Computed values

rSCAN run on Ti3InZn2 (P4/mmm) (remark: doubtful: it includes the strain energy of another functional's geometry) finished: formation energy per atom = -0.2 eV/atom
optB86b-vdW run on Hg4ZnSTe4 (#44) (remark: doubtful: it includes the strain energy of another functional's geometry) finished: formation energy per atom = -0.2 eV/atom
r²SCAN+D3(BJ) run on Ca2Pd3Sn2 (R3m) finished: formation energy per atom = -0.7 eV/atom
HSE06+D3(BJ) run on AlGaSb2S6 (#160) finished: formation energy per atom = -0.6 eV/atom